DFT results

Crystal & Case & Theory & Remark & Nearest-neighbor distance of W [angstrom] \\
\hline
additional tungsten atom in the amorphous HfAl2O5 matrix & total cell charge +4, mean over cells of the lowest-energy site & r2SCAN & this method missed its lab check; a learned potential made the glass & 1.81 \\
additional tungsten atom in the amorphous Ta3N5 matrix & total cell charge +2, mean over cells of the lowest-energy site & r2SCAN & this method missed its lab check; a learned potential made the glass; charge or spin leaves the guest in some cells & 1.89 \\